First-principles data

- HfRh3Ge2 (P63/mmc), (10-10) face, 11.0 Å film: HSE06 E_vac − EF 4.6 eV
- Zr2NiSi3 (Fmmm): r2SCAN+rVV10 N(E) within ~0.4 eV of EF 0.259 states/eV per atom
- Sb4Se3Te3, sheet: r2SCAN+D4 (remark: doubtful) CBM depth below vacuum 4.6 eV
- TiFeSi (Pnma), (0 1 0) face, 7.7 Å film: PBEsol+SOC E_vac − EF 4.7 eV
- WMo2Co2 (I4mm): r2SCAN cell volume per atom 14 Å3/atom
- strontium metasilicate (SrSiO3) (Pna21), (0 1 0) face, 16.9 Å film: LDA CBM depth below vacuum 1.4 eV
- LaAuO3 (P21/m), (1 0 0) face, 15.3 Å film: PBEsol surface energy 0.6 J m-2
- TiTaMo3 (Fmm2), (0 1 0) face, 9.1 Å film: HSE06 calculated band gap 0.0 eV
- Mg6IrZn (I4/mmm): optB88-vdW N(E) within ~0.4 eV of EF 0.322 states/eV per atom
- CaRh2Ge2 (P4/nmm), (1 0 0) face, 6.3 Å film: r2SCAN+SOC calculated band gap 0.0 eV
- Cu4MoWSe8 (I-4m2): MACE-MPA-0 (machine-learned potential) (remark: doubtful: it includes the strain energy of another functional's geometry) energy of mixing ΔE_mix (reference states: Cu2MoSe4 and Cu2WSe4, both in space group P-42m) 1.874 meV/atom
- BaIn2Ir4Sn4 (I-42m), (0 0 1) face, 9.6 Å film: HSE06 (remark: doubtful: it includes the strain energy of another functional's geometry) surface energy 1.4 J m-2